DFT results

HSE06 ΔSCF on r2SCAN geometries run on wurtzite GaN (P63mc), Li on Ga's site next to Si on Ga's site, charge -1, atom: N with 1 Si at 1.72 Å, 2 Ga at 1.93 Å and 1 Li at 2.13 Å, 1.7 Å from the defect (remark: such values missed their lab check) finished: N 1s core-level shift relative to the perfect crystal = -0.81 eV